First-principles data

clean Co(0001), ordered monolayer of the alcohol C10H5F17O (R-OH → RO* + ½ H2, R = 1H,1H,2H,2H-perfluorodecyl), 3.81 molecules per nm², 2 per cell
functional: r2SCAN+rVV10 on rev-vdW-DF2 geometries
remark: this kind of calculation missed its lab check; such changes were mostly too negative
change in work function on coating: 0.27 eV

Ru(OH) adsorbed on the Al/Ru-terminated RuAl(110) surface
functional: RPBE//rev-vdW-DF2
remark: the same calculation in rev-vdW-DF2 missed its lab check
formation energy (against Ru(s), H2O(g) and H2(g)): 0.78 eV

IrCl(CO)₃* → Ir(CO)₃* + Cl* on Ir(111) precovered with 21.3 B/nm², 1.03 nm² cell
functional: RPBE//rev-vdW-DF2
remark: the surface itself rearranges; an adsorbed state may be short-lived; the layer rearranges into a higher form than its reference, and a lower one may exist; the search may have missed a lower arrangement of the layer; no saddle, as the path falls straight to the products; the top lies below the separated reactants or products
energy of the proposed path's top above the adsorbed reactant: -0.13 eV

monoclinic hafnia, Se-for-O substitution (Se_O), threefold O site, neutral, Se relaxed off the site, 1e20 defects/cm³
functional: HSE06 (partly with r2SCAN force constants) + T-matrix and Boltzmann transport
remark: the same calculation in r2SCAN missed its lab check; the host's anharmonic force constants fit less well than usual
mean phonon-defect scattering rate (1.5 THz): 4.0 ns⁻¹
mean phonon-defect scattering rate (2 THz): 19 ns⁻¹
mean phonon-defect scattering rate (3 THz): 82 ns⁻¹
mean phonon-defect scattering rate (4 THz): 80 ns⁻¹
mean phonon-defect scattering rate (6 THz): 130 ns⁻¹
mean phonon-defect scattering rate (8 THz): 130 ns⁻¹

Ru(acac)3* → Ru(acac)2* + acac* on CO-modified Ru(0001) (CO coverage 5.7 nm⁻²), 1.59 nm² cell, acac: acetylacetonate
functional: harmonic transition-state theory on optB88-vdW//rev-vdW-DF2
remark: the same calculation in rev-vdW-DF2 missed its lab check on clean surfaces' barriers; the path may rise further; only an estimate, as no saddle converged; may be too fast, as any rise to the separated fragments isn't counted
log10 of the forward rate constant in s⁻¹ (200 °C): 1.9
log10 of the forward rate constant in s⁻¹ (300 °C): 3.7
log10 of the forward rate constant in s⁻¹ (400 °C): 5.0

amorphous In-Ga-Zn oxide (In:Ga:Zn = 1:2:1), H atom (neighbours Ga at 1.57 Å (which has 4 O); nearest O at 2.54 and 2.63 Å) at interstitial H (charge -1; as H on metal; nearest metals Ga at 1.6 Å, Ga at 2.7 Å, Ga at 2.9 Å, Zn at 3.2 Å and Zn at 3.4 Å)
functional: LAK on r2SCAN geometries
remark: such values missed their lab check, which had only other elements; a learned potential made the glass; usually not the lowest form at this charge
quadrupole coupling C_Q of ²H: 0.077 MHz
field-gradient asymmetry η: 0.06

Hf on Pd's site in amorphous Pd80Si20, mean over sites
functional: DFT-r2SCAN
remark: this method missed its lab check; a learned potential made the glass; some hops differ from the host atom's; sites were chosen for an easy hop of the host's atom
activation energy of the vacancy hop relative to Pd's own (barrier difference less binding): 0.11 eV

Si-C bond rupture in the SiF₃-CH₂NH₂ model cluster by F⁻(aq), representing a pristine or plasma-processed low-k film, 3 further explicit waters, etchant at 1 mol/L, associative path
functional: r2SCAN-D4/SMD//B3LYP-D4
remark: this method missed its lab check; the change with temperature is unreliable
log10 of the Eyring rate per bond in s⁻¹ (80 °C, 1 mol/L of etchant): -3.2

Al3Ni (Pnma), Ni on Al's site paired with one Al vacancy
functional: DFT-PBEsol
remark: the same calculation in r2SCAN missed its lab check on diffusion in compounds; its lowest form is Ni vacancy plus 2 × Ni on Al's site; a lower path may exist; the path runs obliquely to this direction
migration barrier (along b): 1.24 eV
activation energy of diffusion, formation plus migration (along b, stoichiometric crystal at 300 °C): 3.58 eV
migration barrier counted from the lowest metastable state on its path (along b): 1.07 eV
saddle-point energy relative to the unreconstructed defect (along b): 0.99 eV

amorphous Ga2O3, O atom (bonded to 3 Ga; 2.73 Å from the defect) at an O vacancy (charge +2; the missing O was bonded to 3 Ga; nearest metals Ga at 1.9 Å, Ga at 1.9 Å, Ga at 2.0 Å, Ga at 3.1 Å and Ga at 3.2 Å)
functional: DFT-r2SCAN
remark: not checked against measurements; a learned potential made the glass; without the cell's charged background, about 0.2 eV higher per unit of positive charge; with the core hole its sign may differ
initial-state O 1s binding-energy shift (relative to its element's mean in the defect-free film): 0.57 eV
initial-state O 1s binding-energy shift (relative to the same atom without the defect): 0.17 eV

reaction Rh(acac)(CO)2* → Rh(acac)(CO)* + CO* on Rh(211) precovered with 7.3 CO per nm², 1.78 nm² cell, acac: acetylacetonate
functional: optB88-vdW//rev-vdW-DF2
remark: the same calculation in rev-vdW-DF2 missed its lab check on clean surfaces' barriers; it binds differently on the clean surface
energy of the transition state less that on the clean surface, both relative to the gas: 1.79 eV

isolated Co adatom on 2 ML of pseudomorphic Pd on Mo(110)
functional: RPBE
remark: not checked against measurements; probably depends on the cell's size; the added element's arrangement is assumed
hopping diffusion barrier in the easiest direction: 0.613 eV
barrier for exchange with a surface atom: 0.706 eV